First-principles data

formula	case	functional	remark	result
reaction AlH2(iPr-amd)* → AlH(iPr-amd)* + H* on Al/Ni-terminated NiAl(110)	iPr-amd: N,N'-diisopropylacetamidinate	harmonic transition-state theory on optB88-vdW//rev-vdW-DF2	the same calculation in rev-vdW-DF2 missed its lab check on barriers	log10 of the forward rate constant in s⁻¹ at 200 °C 12.8; log10 of the forward rate constant in s⁻¹ at 300 °C 12.9; log10 of the forward rate constant in s⁻¹ at 400 °C 13.0; log10 of the reverse rate constant in s⁻¹ at 300 °C, per site at unit coverages 11.7; log₁₀ of the surface reaction probability per collision from the gas phase at 300 °C 0.0
elementary step *Co(tmeda)Cl$_{2}$ + *Al(C$_{2}$H$_{5}$)$_{3}$ → *Co(tmeda)Cl + *Al(C$_{2}$H$_{5}$)$_{3}$Cl on CoAl(110) (Al/Co-terminated)	tmeda: tetramethylethylenediamine	harmonic transition-state theory on rev-vdW-DF2	this method missed its lab check on barriers; only an estimate, as no saddle converged	log10 of the site-normalized forward rate constant in s⁻¹ at unit coverages, 200 °C -0.5; log10 of the site-normalized forward rate constant in s⁻¹ at unit coverages, 300 °C 1.4; log10 of the site-normalized forward rate constant in s⁻¹ at unit coverages, 400 °C 2.8; log10 of the reverse rate constant in s⁻¹ at 300 °C, per site at unit coverages -1.4
reaction CH$_{2}$CN* + O* → CHCN* + OH* on the W(110) surface	-	harmonic transition-state theory on r2SCAN+rVV10//rev-vdW-DF2	the same calculation in rev-vdW-DF2 missed its lab check on barriers	log10 of the site-normalized forward rate constant in s⁻¹ at unit coverages, 200 °C -5.4; log10 of the site-normalized forward rate constant in s⁻¹ at unit coverages, 300 °C -2.2; log10 of the site-normalized forward rate constant in s⁻¹ at unit coverages, 400 °C 0.0; log10 of the reverse rate constant in s⁻¹ at 300 °C, per site at unit coverages 6.1
reaction Ru(chd)* → Ru* + chd* on Ru(10-11)	chd: 1,3-cyclohexadiene	harmonic transition-state theory on optB88-vdW//rev-vdW-DF2	the same calculation in rev-vdW-DF2 missed its lab check on barriers; DFT didn't follow the whole path	log10 of the forward rate constant in s⁻¹ at 200 °C -0.3; log10 of the forward rate constant in s⁻¹ at 300 °C 2.0; log10 of the forward rate constant in s⁻¹ at 400 °C 3.6; log10 of the reverse rate constant in s⁻¹ at 300 °C, per site at unit coverages 1.7
reaction Ru(CH3C(O)CC(CH3)O)* → Ru* + CH3C(O)CC(CH3)O* on Ru/Si-terminated CsCl-type RuSi(110)	-	harmonic transition-state theory on optB88-vdW//rev-vdW-DF2	the same calculation in rev-vdW-DF2 missed its lab check on barriers; the saddle has no imaginary mode on a rigid slab	log10 of the forward rate constant in s⁻¹ at 200 °C 8.4; log10 of the forward rate constant in s⁻¹ at 300 °C 9.1; log10 of the forward rate constant in s⁻¹ at 400 °C 9.6; log10 of the reverse rate constant in s⁻¹ at 300 °C, per site at unit coverages 11.6
the reaction SiH2Br* → SiHBr* + H* on Si-terminated tetragonal MoSi2(112)	-	harmonic transition-state theory on RPBE//rev-vdW-DF2	-	log10 of the forward rate constant in s⁻¹ at 200 °C 4.4; log10 of the forward rate constant in s⁻¹ at 300 °C 5.8; log10 of the forward rate constant in s⁻¹ at 400 °C 6.8; log10 of the reverse rate constant in s⁻¹ at 300 °C, per site at unit coverages 4.1
dissociation of adsorbed NHN into adsorbed NH and N on Mo/N-terminated β-Mo$_{2}$N(001)	-	harmonic transition-state theory on rev-vdW-DF2	this method missed its lab check on barriers	log10 of the forward rate constant in s⁻¹ at 200 °C 2.9; log10 of the forward rate constant in s⁻¹ at 300 °C 4.7; log10 of the forward rate constant in s⁻¹ at 400 °C 6.1; log10 of the reverse rate constant in s⁻¹ at 300 °C, per site at unit coverages -8.2
dissociation of Rh(CH$_{3}$C(O)CC(CH$_{3}$)O)(CO)$_{2}$* into Rh(CO)$_{2}$* and CH$_{3}$C(O)CC(CH$_{3}$)O* on Al/Rh-terminated RhAl(110)	-	harmonic transition-state theory on rev-vdW-DF2	this method missed its lab check on barriers	log10 of the forward rate constant in s⁻¹ at 200 °C 11.6; log10 of the forward rate constant in s⁻¹ at 300 °C 11.7; log10 of the forward rate constant in s⁻¹ at 400 °C 11.8; log10 of the reverse rate constant in s⁻¹ at 300 °C, per site at unit coverages 6.5
*NBN → *BN + *N over Rh(111)	-	harmonic transition-state theory on rev-vdW-DF2	this method missed its lab check on barriers	log10 of the forward rate constant in s⁻¹ at 200 °C 1.7; log10 of the forward rate constant in s⁻¹ at 300 °C 3.6; log10 of the forward rate constant in s⁻¹ at 400 °C 5.0; log10 of the reverse rate constant in s⁻¹ at 300 °C, per site at unit coverages 1.4
the reaction SiH2Br* → SiHBr* + H* on Si-terminated C54-TiSi2(111)	-	harmonic transition-state theory on r2SCAN+rVV10//rev-vdW-DF2	the same calculation in rev-vdW-DF2 missed its lab check on barriers	log10 of the forward rate constant in s⁻¹ at 200 °C 10.4; log10 of the forward rate constant in s⁻¹ at 300 °C 10.8; log10 of the forward rate constant in s⁻¹ at 400 °C 11.1; log10 of the reverse rate constant in s⁻¹ at 300 °C, per site at unit coverages 8.3
F atom transfer from adsorbed WF$_{6}$ to the Si-terminated (112) surface of tetragonal WSi$_{2}$, leaving WF$_{5}$*	-	harmonic transition-state theory on r2SCAN+rVV10//rev-vdW-DF2	the same calculation in rev-vdW-DF2 missed its lab check on barriers; the saddle is mainly another motion than the bond's breaking	log10 of the forward rate constant in s⁻¹ at 200 °C 10.7; log10 of the forward rate constant in s⁻¹ at 300 °C 10.9; log10 of the forward rate constant in s⁻¹ at 400 °C 11.0; log10 of the reverse rate constant in s⁻¹ at 300 °C, per site at unit coverages 0.6; log₁₀ of the surface reaction probability per collision from the gas phase at 300 °C 0.0
the reaction Hf(NH2)I2* → Hf(NH2)I* + I* on Hf/N-terminated HfN(100)	-	harmonic transition-state theory on optB88-vdW//rev-vdW-DF2	the same calculation in rev-vdW-DF2 missed its lab check on barriers	log10 of the forward rate constant in s⁻¹ at 200 °C 11.7; log10 of the forward rate constant in s⁻¹ at 300 °C 11.8; log10 of the forward rate constant in s⁻¹ at 400 °C 11.9
Mo–C$_{6}$H$_{6}$ bond cleavage in adsorbed Mo(C$_{6}$H$_{6}$), giving Mo* + C$_{6}$H$_{6}$*, on Mo(321)	-	harmonic transition-state theory on r2SCAN+rVV10//rev-vdW-DF2	the same calculation in rev-vdW-DF2 missed its lab check on barriers; the barrier may be far too high, as the path may not begin at the reactant's lowest pose; DFT didn't follow the whole path	log10 of the forward rate constant in s⁻¹ at 200 °C 0.6; log10 of the forward rate constant in s⁻¹ at 300 °C 2.8; log10 of the forward rate constant in s⁻¹ at 400 °C 4.3; log10 of the reverse rate constant in s⁻¹ at 300 °C, per site at unit coverages 4.1
the reaction Ti(CH3CH(CH3)O)* → Ti* + CH3CH(CH3)O* on Al-terminated Al3Ti(110)	-	harmonic transition-state theory on rev-vdW-DF2	this method missed its lab check on barriers; the program warned about an electronic state	log10 of the forward rate constant in s⁻¹ at 200 °C 2.2; log10 of the forward rate constant in s⁻¹ at 300 °C 4.0; log10 of the forward rate constant in s⁻¹ at 400 °C 5.2; log10 of the reverse rate constant in s⁻¹ at 300 °C, per site at unit coverages 10.1
NH$_{2}$* + O* → NH* + OH* on CoSi$_{2}$(110) (Co/Si termination)	-	harmonic transition-state theory on rev-vdW-DF2	this method missed its lab check on barriers	log10 of the site-normalized forward rate constant in s⁻¹ at unit coverages, 200 °C 6.9; log10 of the site-normalized forward rate constant in s⁻¹ at unit coverages, 300 °C 8.0; log10 of the site-normalized forward rate constant in s⁻¹ at unit coverages, 400 °C 8.7; log10 of the reverse rate constant in s⁻¹ at 300 °C, per site at unit coverages 12.9
surface reaction SiH$_{3}$SiH$_{2}$_ads → SiH$_{3}$_ads + SiH$_{2}$_ads on Mo$_{5}$Si$_{3}$(110), Si termination	-	harmonic transition-state theory on rev-vdW-DF2	this method missed its lab check on barriers	log10 of the forward rate constant in s⁻¹ at 200 °C 7.5; log10 of the forward rate constant in s⁻¹ at 300 °C 8.2; log10 of the forward rate constant in s⁻¹ at 400 °C 8.6; log10 of the reverse rate constant in s⁻¹ at 300 °C, per site at unit coverages 3.1
the reaction CCHCH2CHCCCH2CO* → CH2CCCHCH2CHC* + CO* on Ir(111)	-	harmonic transition-state theory on optB88-vdW//rev-vdW-DF2	the same calculation in rev-vdW-DF2 missed its lab check on barriers	log10 of the forward rate constant in s⁻¹ at 200 °C 6.0; log10 of the forward rate constant in s⁻¹ at 300 °C 7.4; log10 of the forward rate constant in s⁻¹ at 400 °C 8.4; log10 of the reverse rate constant in s⁻¹ at 300 °C, per site at unit coverages 1.9
AlH$_{2}$(N(CH$_{3}$)$_{3}$)* decomposition to AlH$_{2}$* and N(CH$_{3}$)$_{3}$* over Cu(111)	-	harmonic transition-state theory on rev-vdW-DF2	this method missed its lab check on barriers	log10 of the forward rate constant in s⁻¹ at 200 °C 5.7; log10 of the forward rate constant in s⁻¹ at 300 °C 7.1; log10 of the forward rate constant in s⁻¹ at 400 °C 8.1; log10 of the reverse rate constant in s⁻¹ at 300 °C, per site at unit coverages 10.1
Si$_{2}$Cl$_{6}$* → 2 SiCl$_{3}$* on Si-terminated NiSi$_{2}$(111)	-	harmonic transition-state theory on optB88-vdW//rev-vdW-DF2	the same calculation in rev-vdW-DF2 missed its lab check on barriers; a lower path, on which other bonds change too, may exist; only an estimate, as no saddle converged	log10 of the forward rate constant in s⁻¹ at 200 °C 1.9; log10 of the forward rate constant in s⁻¹ at 300 °C 3.8; log10 of the forward rate constant in s⁻¹ at 400 °C 5.1; log10 of the reverse rate constant in s⁻¹ at 300 °C, per site at unit coverages -8.4; log₁₀ of the surface reaction probability per collision from the gas phase at 300 °C -8.0
Al(C$_{2}$H$_{5}$)$_{3}$I* → Al(C$_{2}$H$_{5}$)$_{3}$* + I* on the Al-terminated θ-CuAl$_{2}$(001) surface	-	harmonic transition-state theory on r2SCAN+rVV10//rev-vdW-DF2	the same calculation in rev-vdW-DF2 missed its lab check on barriers; only an estimate, as no saddle converged	log10 of the forward rate constant in s⁻¹ at 200 °C 6.7; log10 of the forward rate constant in s⁻¹ at 300 °C 7.8; log10 of the forward rate constant in s⁻¹ at 400 °C 8.5; log10 of the reverse rate constant in s⁻¹ at 300 °C, per site at unit coverages 5.2
*CH$_{3}$OH → *CH$_{2}$OH + *H over Ni(111)	-	harmonic transition-state theory on r2SCAN+rVV10//rev-vdW-DF2	the same calculation in rev-vdW-DF2 missed its lab check on barriers	log10 of the forward rate constant in s⁻¹ at 200 °C 3.8; log10 of the forward rate constant in s⁻¹ at 300 °C 5.4; log10 of the forward rate constant in s⁻¹ at 400 °C 6.5; log10 of the reverse rate constant in s⁻¹ at 300 °C, per site at unit coverages 5.4; log₁₀ of the surface reaction probability per collision from the gas phase at 300 °C -4.4
scission of surface-bound CHCHCHC into surface-bound CHCHC and CH on Pt(111)	-	harmonic transition-state theory on RPBE//rev-vdW-DF2	-	log10 of the forward rate constant in s⁻¹ at 200 °C -1.6; log10 of the forward rate constant in s⁻¹ at 300 °C 0.9; log10 of the forward rate constant in s⁻¹ at 400 °C 2.7; log10 of the reverse rate constant in s⁻¹ at 300 °C, per site at unit coverages 1.1
reaction CH$_{3}$C(CH)O* + O* → CH$_{3}$C(C)O* + OH* on the Co(0001) surface	-	harmonic transition-state theory on RPBE//rev-vdW-DF2	-	log10 of the site-normalized forward rate constant in s⁻¹ at unit coverages, 200 °C 0.4; log10 of the site-normalized forward rate constant in s⁻¹ at unit coverages, 300 °C 2.6; log10 of the site-normalized forward rate constant in s⁻¹ at unit coverages, 400 °C 4.2; log10 of the reverse rate constant in s⁻¹ at 300 °C, per site at unit coverages 5.1
the reaction Al(N(CH3)2)* + H* → Al* + HN(CH3)2* on Al-terminated Al3Ta(110)	-	harmonic transition-state theory on RPBE//rev-vdW-DF2	a lower minimum lies just before the saddle	log10 of the site-normalized forward rate constant in s⁻¹ at unit coverages, 200 °C 3.9; log10 of the site-normalized forward rate constant in s⁻¹ at unit coverages, 300 °C 5.7; log10 of the site-normalized forward rate constant in s⁻¹ at unit coverages, 400 °C 7.0
the reaction CpH* → (Cp)* + H* on Al-terminated γ-TiAl(110)	-	harmonic transition-state theory on RPBE//rev-vdW-DF2	the reactant is unbound in this method, so this means little	log10 of the forward rate constant in s⁻¹ at 200 °C 7.2; log10 of the forward rate constant in s⁻¹ at 300 °C 8.3; log10 of the forward rate constant in s⁻¹ at 400 °C 9.2
the reaction Al(acac)(CH3)2* → Al(acac)(CH3)* + CH3* on Al/Sc-terminated Al3Sc(111)	acac: acetylacetonate	harmonic transition-state theory on RPBE//rev-vdW-DF2	the reactant is unbound in this method, so this means little	log10 of the forward rate constant in s⁻¹ at 200 °C 5.7; log10 of the forward rate constant in s⁻¹ at 300 °C 7.2; log10 of the forward rate constant in s⁻¹ at 400 °C 8.2
the reaction SiH2OCH(CH2N(CH3)2)(CH3)* → SiHOCH(CH2N(CH3)2)(CH3)* + H* on Ni/Si-terminated NiSi(111)	-	harmonic transition-state theory on rev-vdW-DF2	this method missed its lab check on barriers; the barrier may be too low, as DFT didn't follow the whole path	log10 of the forward rate constant in s⁻¹ at 200 °C 10.5; log10 of the forward rate constant in s⁻¹ at 300 °C 11.0; log10 of the forward rate constant in s⁻¹ at 400 °C 11.3
H$_{2}$O* + Cl* → HCl* + OH* on CoSi(100) (Co/Si termination)	-	harmonic transition-state theory on r2SCAN+rVV10//rev-vdW-DF2	the same calculation in rev-vdW-DF2 missed its lab check on barriers; only an estimate, as no saddle converged; the slab's lower magnetic state isn't used	log10 of the site-normalized forward rate constant in s⁻¹ at unit coverages, 200 °C 7.0; log10 of the site-normalized forward rate constant in s⁻¹ at unit coverages, 300 °C 7.9; log10 of the site-normalized forward rate constant in s⁻¹ at unit coverages, 400 °C 8.5
reaction Ni(EtCp)2* → Ni(cyclo[C(CHCH3)CHCHCHCH])(EtCp)* + H* on Ni-terminated δ-Ni2Si(100) (axes b < a < c)	-	harmonic transition-state theory on r2SCAN+rVV10//rev-vdW-DF2	the same calculation in rev-vdW-DF2 missed its lab check on barriers	log10 of the forward rate constant in s⁻¹ at 200 °C 7.2; log10 of the forward rate constant in s⁻¹ at 300 °C 8.1; log10 of the forward rate constant in s⁻¹ at 400 °C 8.8; log10 of the reverse rate constant in s⁻¹ at 300 °C, per site at unit coverages -15.0; log₁₀ of the surface reaction probability per collision from the gas phase at 300 °C 0.0
elementary step Ru(cyclo[CCHCHCHCH])* → Ru* + cyclo[CCHCHCHCH]* over RuAl(100) with Al termination	-	harmonic transition-state theory on rev-vdW-DF2	this method missed its lab check on barriers; DFT didn't follow the whole path	log10 of the forward rate constant in s⁻¹ at 200 °C -0.4; log10 of the forward rate constant in s⁻¹ at 300 °C 2.1; log10 of the forward rate constant in s⁻¹ at 400 °C 3.7; log10 of the reverse rate constant in s⁻¹ at 300 °C, per site at unit coverages 8.8
CCC* + C* formation from the star isomer of C4* on the Si-terminated (10$\bar{1}$2) surface of TaSi$_{2}$	star-C4: three bare carbon atoms around a fourth	harmonic transition-state theory on optB88-vdW//rev-vdW-DF2	the same calculation in rev-vdW-DF2 missed its lab check on barriers; the surface itself rearranges	log10 of the forward rate constant in s⁻¹ at 200 °C 5.0; log10 of the forward rate constant in s⁻¹ at 300 °C 6.5; log10 of the forward rate constant in s⁻¹ at 400 °C 7.5
loss of a C atom from CHC* to the Al/Ir-terminated IrAl(110) surface, leaving CH* + C*	-	harmonic transition-state theory on RPBE//rev-vdW-DF2	-	log10 of the forward rate constant in s⁻¹ at 200 °C -11.1; log10 of the forward rate constant in s⁻¹ at 300 °C -6.9; log10 of the forward rate constant in s⁻¹ at 400 °C -3.9; log10 of the reverse rate constant in s⁻¹ at 300 °C, per site at unit coverages 1.9